Simulation summary

TiPt₄CoRu₂ (No. 123) by HISS (remark: not the ground state) -> calculated energy band gap 0.00 eV